{"formula": "geikielite (MgTiO3)", "sg": "R-3", "xc": "HSE06", "net moment [μB/atom]": 0.00}
{"formula": "ScPdZn", "sg": "P-62m, no. 189", "case": "neutral Pd-site vacancy, Pd-rich conditions", "xc": "r²SCAN", "defect formation energy [eV]": 1.77}